| Compound | Symmetry | Case | Theory | Remark | Result |
|---|---|---|---|---|---|
| CN₃Nb₂V₂ | P1 | neutral missing nitrogen atom (Va_N) (next to 2 Nb and 4 V), 32-atom host supercell | PBE | - | mean radial displacement of the defect's first coordination shell (positive outward) 0.039 Å; maximum host-atom displacement 0.133 Å |
| AlN₂Sc | C2/m | (010) face, 4.5 Å thick | HSE06 | - | EA 2.97 eV |
| GeSe₆Sn₂ | P3̄1m | 2D sheet, 1 ML | PBE | doubtful: it includes the strain energy of another functional's geometry | formation enthalpy -0.26 eV per atom |
| As₂GaIn₄Sb₃ | Cm | - | PBEsol | - | calculated energy gap between occupied and unoccupied states 0.000 eV |